Calculated properties

compound	space group	system	method	remark	result
NbN	P6̄m2	Niᵢ center	DFT (r2SCAN)	not checked against measurements	E_sol(Ni) vs. bulk Ni 5.89 eV
Mo₂C	Pbcn	one Cl atom captured by the Mo monovacancy, Cl in V_Mo (3 Mo, 4 C nearby), displaced host C, solution energy with vacancy formation, Cl from HCl, H₂ released, μ_Mo = elemental Mo	r²SCAN+rVV10 on rescaled r²SCAN geometries	not checked against measurements	solution energy E_sol excluding zero-point energy 4.24 eV; solution energy E_sol with r²SCAN ZPE 4.25 eV
IrAl	Pm3̄m	one I atom captured by the Al monovacancy, I coordination: 8 Ir + 6 Al, incl. E_f of the Al vacancy, μ_I from I2(g), μ_Al from elemental Al	RPBE on rescaled r²SCAN geometries	not checked against measurements; the real crystal is probably full of vacancies, unlike this ideal one	solution energy E_sol excluding zero-point energy 7.72 eV; solution energy E_sol with r²SCAN ZPE 7.74 eV
Pd2Si	P-62m	Pt on Pd's site, the lowest of the inequivalent sites	PBEsol on r²SCAN geometries	not checked against measurements	heat of solution of platinum (references: bulk Pt and bulk Pd) -0.04 eV
IrSi	Pnma	Mo_Si center, rich limits from the elemental reference phases or the onset of spontaneous vacancy formation, neglecting secondary compound phases	optB86b-vdW on r²SCAN geometries	not checked against measurements	Mo impurity formation energy in the Ir-rich limit, referenced to bulk Mo 1.05 eV; Mo impurity formation energy in the Si-rich limit, referenced to bulk Mo 2.34 eV
PtAl2	Fm-3m	Li on Al's site	PBEsol on r²SCAN geometries	not checked against measurements	heat of solution of lithium (references: bulk Li and bulk Al) 0.89 eV
NbSi2	P6222	Pd on Si's site, rich limits set by the pure elements or spontaneous vacancies, ignoring other compounds	optB86b-vdW on r²SCAN geometries	not checked against measurements	Pd impurity formation energy in the Nb-rich limit, referenced to bulk Pd 0.20 eV; Pd impurity formation energy in the Si-rich limit, referenced to bulk Pd 1.00 eV
Nb atom inserted into amorphous Ti₃₈B₂₅N₃₇	-	initially placed in the largest voids and relaxed, averaged over sites	PBEsol on r²SCAN geometries	not checked against measurements; a learned potential made the glass; the glass settled further at some sites	solution energy with bulk niobium as the reference state -0.92 eV
Mo₃Si	Pm3̄n	Ta_Si center, rich limits from the elemental reference phases or the onset of spontaneous vacancy formation, neglecting secondary compound phases	DFT (r2SCAN)	not checked against measurements	Ta impurity formation energy in the Mo-rich limit, referenced to bulk Ta 0.67 eV; Ta impurity formation energy in the Si-rich limit, referenced to bulk Ta 2.00 eV
RuSi	Pm3̄m	Ni_Ru center, rich limits from the elemental reference phases or the onset of spontaneous vacancy formation, neglecting secondary compound phases	PBEsol on r²SCAN geometries	not checked against measurements	Ni impurity formation energy in the Ru-rich limit, referenced to bulk Ni 0.86 eV; Ni impurity formation energy in the Si-rich limit, referenced to bulk Ni -0.06 eV
Si-rich a-SiN:H with 13 at.% H (Si₅₂N₅₆H₁₆ model)	-	one N2 molecule, energetically preferred site in one glass model, centered 2.09 Å from the nearest atom of the unperturbed network, closest approach N–H at 2.23 Å	PBE0-D3(BJ) on r²SCAN+rVV10 geometries	not checked against measurements; the glass is a bond-switching model; for the intact gas, which may also react with the glass	insertion energy (from the gas phase, negative when bound) 0.20 eV
IrO₂	P4₂/mnm	Ge_O center, rich limits from the elemental reference phases or the onset of spontaneous vacancy formation, neglecting secondary compound phases	optB86b-vdW on r²SCAN geometries	not checked against measurements	Ge impurity formation energy in the Ir-rich limit, referenced to bulk Ge 3.92 eV; Ge impurity formation energy in the O-rich limit, referenced to bulk Ge 5.34 eV
NbC	Fm-3m	Na on Nb's site	RPBE on r²SCAN geometries	not checked against measurements; the ideal crystal is unstable in this method	heat of solution of sodium (references: bulk Na and bulk Nb) 3.78 eV
Ta₄N₃	I4/mmm	Hf_Ta center, vacancy-ordered rock-salt structure, lowest-energy inequivalent site	RPBE on r²SCAN geometries	not checked against measurements	heat of solution of hafnium (references: bulk Hf and bulk Ta) -1.13 eV
K atom inserted into amorphous Ir₄₅Ta₅₅	-	initially placed in the largest voids and relaxed, averaged over sites	DFT (r2SCAN)	not checked against measurements; a learned potential made the glass	solution energy with bulk potassium as the reference state 5.00 eV; E_sol at the saddle point of the easiest hop, referenced to bulk K 7.33 eV
NiSi₂	Fm3̄m	K_Ni center, rich limits from the elemental reference phases or the onset of spontaneous vacancy formation, neglecting secondary compound phases	DFT (r2SCAN)	not checked against measurements	K impurity formation energy in the Ni-rich limit, referenced to bulk K 8.18 eV; K impurity formation energy in the Si-rich limit, referenced to bulk K 7.85 eV
Na atom inserted into amorphous Ta₃₉Al₁₄N₄₇	-	initially placed in the largest voids and relaxed, averaged over sites	PBEsol on r²SCAN geometries	not checked against measurements; a learned potential made the glass	solution energy with bulk sodium as the reference state 0.87 eV
Au	Fm3̄m	W_Au center	DFT (r2SCAN)	not checked against measurements	E_sol(W) vs. bulk W 2.28 eV
Ni₂Si	Pnma	Gaᵢ center	optB86b-vdW on r²SCAN geometries	not checked against measurements; it pushes an atom of Si off its site	E_sol(Ga) vs. bulk Ga 3.50 eV
Mo3Al	Pm-3n	La on Al's site, rich limits set by the pure elements or spontaneous vacancies, ignoring other compounds	DFT (r2SCAN)	not checked against measurements	La impurity formation energy in the Mo-rich limit, referenced to bulk La 4.65 eV; La impurity formation energy in the Al-rich limit, referenced to bulk La 5.68 eV
ZrC	Fm3̄m	Ni_C center, rich limits from the elemental reference phases or the onset of spontaneous vacancy formation, neglecting secondary compound phases	PBEsol on r²SCAN geometries	not checked against measurements	Ni impurity formation energy in the Zr-rich limit, referenced to bulk Ni 1.96 eV; Ni impurity formation energy in the C-rich limit, referenced to bulk Ni 2.92 eV
ZrSi2	Cmcm	O trapped at a vacancy of Si, the lowest of the inequivalent Si sites, O next to 1 Si and 2 Zr, including the vacancy's formation, O taken from O2 gas, removed Si referred to the pure element	RPBE on rescaled r²SCAN geometries	not checked against measurements	solution energy E_sol excluding zero-point energy -1.11 eV; solution energy E_sol with r²SCAN ZPE -1.08 eV
an extra Au atom in amorphous Si2N2O	-	charge -1, Fermi level at mid-gap, mean over cells' lowest sites	PBEsol on r²SCAN geometries	not checked against measurements; a learned potential made the glass	solution energy with bulk gold as the reference state 1.73 eV; solution energy referenced to the isolated Au atom -2.00 eV
Ta₄N₅	I4/m	Na_Ta center, rich limits from the elemental reference phases or the onset of spontaneous vacancy formation, neglecting secondary compound phases	optB86b-vdW on r²SCAN geometries	not checked against measurements	Na impurity formation energy in the Ta-rich limit, referenced to bulk Na 2.01 eV; Na impurity formation energy in the N-rich limit, referenced to bulk Na -0.55 eV
Ta2C	P-3m1	interstitial Os	PBEsol on r²SCAN geometries	not checked against measurements; a lower, disordered structure isn't counted	E_sol(Os) vs. bulk Os 6.99 eV
amorphous HfAl2O5	-	one Ar atom, at one cell's lowest site, centred 2.03 Å from the nearest atom of the undisturbed glass, closest contact Ar to O 2.67 Å	PBE0-D3(BJ) on r²SCAN+rVV10 geometries	not checked against measurements; a learned potential made the glass; bonds of the glass change	insertion energy (from the gas phase, negative when bound) 1.51 eV
HfN	Fm3̄m	Ir_N center, rich limits from the elemental reference phases or the onset of spontaneous vacancy formation, neglecting secondary compound phases	PBEsol on r²SCAN geometries	not checked against measurements	Ir impurity formation energy in the Hf-rich limit, referenced to bulk Ir 3.56 eV; Ir impurity formation energy in the N-rich limit, referenced to bulk Ir 5.46 eV
Al₃Sc	Pm3̄m	Ca_Sc center, rich limits from the elemental reference phases or the onset of spontaneous vacancy formation, neglecting secondary compound phases	DFT (r2SCAN)	not checked against measurements	Ca impurity formation energy in the Al-rich limit, referenced to bulk Ca -0.51 eV; Ca impurity formation energy in the Sc-rich limit, referenced to bulk Ca 1.46 eV
V₂AlC	P6₃/mmc	Oᵢ center, lowest-energy site, O coordinated by 3 Al and 2 V, O from H₂O with H₂ as by-product	RPBE on rescaled r²SCAN geometries	not checked against measurements	solution energy E_sol excluding zero-point energy -0.26 eV; solution energy E_sol with r²SCAN ZPE -0.46 eV
V₂N	P3̄1m	K_V center	DFT (r2SCAN)	not checked against measurements	heat of solution of potassium (references: bulk K and bulk V) 7.18 eV
W	Pm-3n	Ag on W's site, the lowest of the inequivalent sites	PBEsol on r²SCAN geometries	not checked against measurements	E_sol(Ag) vs. bulk Ag 1.96 eV
Ti₂AlN	P6₃/mmc	one B atom captured by the Ti monovacancy, B surrounded by 4 Al and 5 Ti, one Al transferred from the Al to the Ti sublattice, including the cost of creating the vacancy, B from B₂H₆ decomposition with H₂ evolution, removed Ti relative to the pure element	PBEsol on rescaled r²SCAN geometries	not checked against measurements	solution energy E_sol excluding zero-point energy 4.23 eV; solution energy E_sol with r²SCAN ZPE 3.84 eV